compound  symmetry  functional  ΔH_mix relative to MgAg2TiSe4 (I-4) and MgLi2TiSe4 (I-4) [meV/atom]
MgLiAgTiSe4  I-4  LDA  -2.930